Computed values

Within r2SCAN, Si-substituted Ti site in an a-HfO₂ stack with TiN(001) electrodes on both sides and 5.2 more O per square nanometre (0.9 Å from the electrode's outer plane at interface 1, at a site bonded to 5 N + 1 O, 8.6×10¹³ per cm²) (remark: one site in one model; the defect moves or rebonds away from this site; includes another atom's leaving its site; only its sign was checked against measurements) is found to have a Δφbn (positive if EWF rises) of -0.38 eV.